First-principles data

* C4H9P7 [P21/m]: rVV10 mean atomic volume 14.9 A^3/atom